Simulation summary

| Formula | Space group | Theory | Se 4p orbital occupancy per atom | Occupied Se 4p band center relative to the valence band maximum [eV] |
|---|---|---|---|---|
| CuCo4FeSe8 | F-43m | DFT-r2SCAN | 4.5 | -3.66 |